Computed values

interstitial O at the asymmetric 52.2° grain boundary (3 -4 0)/(2 -11 10) (Σ75) in CsCl-type NiAl, site ranked 100 of 141 from the most stable by a learned potential, 0.81 solute atoms per nm² | GGA-PBEsol (remark: not checked against measurements; may depend on the cell's size) | segregation energy ΔE_seg from the energetically preferred site in bulk NiAl (negative = attractive): -0.21 eV